Computed values

GaAlSb (37.8% Ga) [No. 216], disordered solid solution / r2SCAN+rVV10 / mean nearest neighbour distances (Ga–Sb): 2.65 Å / mean nearest neighbour distances (Al–Sb): 2.66 Å
monoclinic HfO₂, lutetium incorporated on the hafnium sublattice neighboring silicon incorporated on the hafnium sublattice / HSE06 (remark: the host may rearrange around Lu_Hf–Si_Hf(+1)) / binding energy (positive if they attract) (Fermi level at the host's own trapped hole's level): 0.48 eV